Crystal  Space group  System  Theory  Surface energy [J/m2]
KInSbH  R3m, #160  (11-20) face, 9.1 Å thick film  DFT-r2SCAN  0.40